{"compound": "amorphous Ga-Zn-O with Ga:Zn = 1:5", "system": "Ga atom (neighbours O at 1.81, 1.85 and 1.91 Å; nearest metal Zn at 2.76 Å; 1.59 Å from the defect) with the most spin in its sphere at an O vacancy (charge +1; the missing O was bonded to 2 Ga and 1 Zn; nearest metals Ga at 1.6 Å, Zn at 1.8 Å, Ga at 2.1 Å, Zn at 3.4 Å and Zn at 3.4 Å)", "method": "HSE06 on r2SCAN geometries", "remark": "a learned potential made the glass; this form is never the stable one in HSE06", "l = 0 component of the spin population in the atom's PAW augmentation sphere [electrons]": 0.093, "atomic p spin population (PAW sphere) [electrons]": 0.116, "atomic d spin population ρ_d within the PAW radius [electrons]": 0.009}
{"compound": "amorphous In-Zn-O with In:Zn = 5:1", "system": "O atom (bonded to 4 In at 2.08 to 2.34 Å), melt-quench model no. 2, without defects", "method": "r2SCAN with semicore states", "remark": "such values missed their lab check; a learned potential made the glass", "¹⁷O QCC (C_Q) [MHz]": 2.60}
{"compound": "clean monoclinic ZrO2(-111) surface", "system": "C atom (bonded to 3 C and Ru; one of 2 alike) of intact adsorbed Ru(EtCp)2, surface coverage 0.75 nm⁻²", "method": "r2SCAN on r2SCAN+rVV10 geometries", "ground-state Bader charge of C [e]": -0.07, "final-state partial charge on C from Bader analysis, including the charge of the core hole [e]": -1.17, "extra electrons in the adsorbate's Bader volumes with the core hole relative to the ground state (overestimate of charge transfer)": 0.09}
{"compound": "sinoite (disilicon dinitride oxide)", "system": "(P_Si + C_N) complex, charge 0, atom: N with 1 P at 1.67 Å and 2 Si at 1.74 to 1.77 Å, 1.7 Å from the defect", "method": "r2SCAN ΔSCF", "remark": "such values missed their lab check", "N 1s binding energy shift with respect to the pristine bulk [eV]": 0.62, "initial-state contribution to the N 1s core-level shift relative to the perfect crystal [eV]": 0.72, "screening contribution to the N 1s binding-energy shift with respect to the pristine crystal [eV]": -0.10}
{"compound": "hydrogen at the coincidence-lattice interface between the (110) face of Mo and the (001) face of TiN", "system": "one impurity atom per 0.84 nm², near-coincidence match of 12:10 surface cells, in-plane rotation 26.2°, misfit accommodated by straining TiN -1.9% and -4.1%", "method": "GGA-PBEsol", "remark": "not checked against measurements; an idealized interface, with no sites tried inside the TiN", "energy change on moving the solute from an interstitial site in bulk Mo to the most stable segregation site [eV]": -1.01}
{"compound": "beta-silicon nitride", "system": "(O_N + B_Si) complex, charge -1, spin 1/2, on the N site with 3 Si at a mean 1.74 Å, about C1 symmetry, nucleus: Si with 4 N at 1.70 to 1.76 Å, 3.1 Å from the atom with the most spin", "method": "PBEsol on HSE06 geometries", "remark": "this charge is never the stable one", "Voronoi spin population of the atom [electrons]": 0.031}
{"compound": "IGZO (InGaZnO4)", "space_group": "P2/m", "system": "S_O, cation-ordered phase, lowest-total-energy configuration at each defect charge", "method": "r²SCAN", "remark": "not checked against measurements", "lowest principal elastic dipole moment at charge 0 (positive sign: defect expands the lattice) [eV]": 12.0, "median of the three elastic dipole tensor eigenvalues for the defect with charge 0 (positive when the crystal tends to expand) [eV]": 12.5, "maximum eigenvalue of the elastic dipole tensor P_ij for q = 0 (positive = expansive) [eV]": 18.7}
{"compound": "the gas-phase dissociative electron attachment e⁻ + TaF4Cl → TaF4 + Cl⁻", "method": "CCSD(T)//ωB97X-D3(BJ)", "remark": "not checked against measurements", "thermochemical onset at 0 K [eV]": 0.73}